PBE run on Al8C3Si3 (space group #8), (001) plane strained biaxially by +1% (remark: doubtful) finished: strain energy = 1.818 meV per atom
SevenNet-0+D3(BJ) (machine-learned potential) run on GeSi2N4 (space group #6), ε_[100] = -1.5%, uniaxial finished: strain energy = 1.901 meV per atom, uniaxial stress σ (positive in tension) = -3.652 GPa